Simulation summary

crystal  case  theory  remark  result
monoclinic (P21/c) HfO₂ with Gd on 12.5% and Ge on 6.25% of cation sites and compensating vacancies on 3.12% of O sites  zero external stress, random alloy modelled by one Hf₂₆Gd₄Ge₂O₆₂ SQS  DFT (LDA)  not checked against measurements; a more distorted form of the stress-free monoclinic phase is lower  mean electronic dielectric constant 4.82
amorphous InGaZnO4 of low density (5.24 g/cm³)  O atom (bonded to 2 Ga and 1 Zn at 1.82 to 1.97 Å), defect-free, quenched sample 8  HSE06 on r2SCAN geometries  such values missed their lab check; a learned potential made the glass  C_Q (e²qQ/h) of ¹⁷O 4.82 MHz
gas-phase DI process e⁻ + CH₂SH → 2e⁻ + CH₂⁺ + SH  parent molecule: sulfanylmethyl radical  CCSD(T)//ωB97X-D3(BJ)  not checked against measurements  reaction threshold energy from thermochemistry at 0 K 14.11 eV
dissociation of an isolated SiHBrI₂ molecule into SiHI₂ and Br⁻ upon capture of a free electron  -  B2GP-PLYP-D3(BJ)//ωB97X-D3(BJ)  not checked against measurements  reaction threshold energy from thermochemistry at 0 K 0.46 eV
amorphous indium gallium zinc oxide with an atomic ratio of In:Ga:Zn = 5:1:3  O atom (bonded to 1 In and 3 Zn at 1.91 to 2.12 Å), pristine, quenched model 1  HSE06 on r2SCAN geometries  such values missed their lab check; a learned potential made the glass  C_Q (e²qQ/h) of ¹⁷O 2.19 MHz
InGaZnO4 (R3m) with F on 2.78% of the O sites (1.4×10²¹ cm⁻³)  crystal with Ga and Zn in separate layers, periodic array of neutral dopants, site beside 1 Ga and 3 Zn, at the undoped r2SCAN lattice, site symmetry m, no spin-orbit coupling  DFT (r2SCAN)  not checked against measurements; another form is close in energy, and other methods may prefer it  doping-induced valence band edge shift (aligned at the host cores) -0.109 eV; unfolded weight at the valence band edge Ev 85 %; F contribution to the valence band maximum 0.4 %; host-core-aligned shift of the conduction band minimum (CBM) with doping -0.083 eV; remaining spectral weight at the bottom of the conduction band 99 %; F character of the CBM 0.4 %
TaBr₃ adsorbate on an ε-TaN(101̄1) slab with N termination  -  RPBE//rev-vdW-DF2  the same calculation in rev-vdW-DF2 missed its lab check  surface binding energy of the adsorbate, Eb (negative if bound) -4.13 eV; ΔEf (vs. Ta(s), HBr(g), H₂(g)) -4.38 eV
HBr on Mo(110) with 5.3 preadsorbed Br atoms per nm²  slab cell with a surface area of 1.12 nm²  RPBE//rev-vdW-DF2  the same calculation in rev-vdW-DF2 missed its lab check on clean surfaces  surface binding energy of the adsorbate, Eb (negative if bound) 0.35 eV; E_ads − E_ads(clean surface), positive if weaker 0.31 eV